First-principles data

AlN (space group P63mc) doped with 3.0×10²¹ cm⁻³ C (6.25% of the Al sublattice), periodic array of neutral dopants, at the undoped r2SCAN lattice, a competing form, site symmetry 3m by r2SCAN meta-GGA (remark: not checked against measurements) -> energy relative to the preferred form with site symmetry m 1.05 eV, mean bond distance between the carbon atom and its first neighbours 1.721 angstrom, shortest distance from C to an atom in its first coordination shell 1.415 angstrom, largest distance from C to a nearest neighbor 2.640 angstrom, off-site displacement of the carbon atom 0.47 angstrom, supercell magnetic moment per dopant atom 1 Bohr magnetons